iridium(111) / DFT (r2SCAN) / CO2 adsorption energy ΔE_ads in the molecular state from r2SCAN -0.10 eV
MgPd2Sn2(010) (space group Pmmn, #59) / DFT (r2SCAN) / CO2 adsorption energy ΔE_ads in the molecular state from r2SCAN -1.22 eV
CrB-type LaGa (space group Cmcm), (010) surface / DFT (r2SCAN) / CO2 adsorption energy ΔE_ads in the molecular state from r2SCAN -2.49 eV
CuCdIn4(100) (space group P4/mcc, #124) / DFT (r2SCAN) / CO2 adsorption energy ΔE_ads in the molecular state from r2SCAN -0.09 eV
ZrFe6Sn6(0001) (space group P6/mmm, #191) / DFT (r2SCAN) / CO2 adsorption energy ΔE_ads in the molecular state from r2SCAN -0.09 eV
In4PbBi4(110) (space group I4/m, #87) / DFT (r2SCAN) / CO2 adsorption energy ΔE_ads in the molecular state from r2SCAN -0.09 eV
Sc5Bi4Se(001) (space group I4/mmm, #139) / DFT (r2SCAN) / CO2 adsorption energy ΔE_ads in the molecular state from r2SCAN -0.53 eV
Heusler LiAg2Sn(110) / DFT (r2SCAN) / CO2 adsorption energy ΔE_ads in the molecular state from r2SCAN -0.26 eV
ZrTaN(001) (space group P4/nmm, #129) / DFT (r2SCAN) / CO2 adsorption energy ΔE_ads in the molecular state from r2SCAN -1.17 eV
TiCoGa5(112) (space group P4/mmm, #123) / DFT (r2SCAN) / CO2 adsorption energy ΔE_ads in the molecular state from r2SCAN -0.19 eV
MgAg2Cd2(11-2) (space group C2/m, #12) / DFT (r2SCAN) / CO2 adsorption energy ΔE_ads in the molecular state from r2SCAN -0.57 eV
Sm2Cd7(0001) (space group P-3m1, #164) / DFT (r2SCAN) / CO2 adsorption energy ΔE_ads in the molecular state from r2SCAN -0.08 eV
TaGa(010) (space group Cmcm, #63) / DFT (r2SCAN) / CO2 adsorption energy ΔE_ads in the molecular state from r2SCAN -0.14 eV
ScFe6Sn6(0001) (space group P6/mmm, #191) / DFT (r2SCAN) / CO2 adsorption energy ΔE_ads in the molecular state from r2SCAN -0.08 eV
chalcopyrite cadmium germanium diarsenide(110) / DFT (r2SCAN) / CO2 adsorption energy ΔE_ads in the molecular state from r2SCAN -0.19 eV
KPdSn3(001) (space group I4mm, #107) / DFT (r2SCAN) / CO2 adsorption energy ΔE_ads in the molecular state from r2SCAN -0.58 eV